Simulation summary

With PET-OMat-S (machine-learned potential), we obtain for Ca6BiSbN2 [Fm-3m] an enthalpy of formation of -1.1 eV atom⁻¹.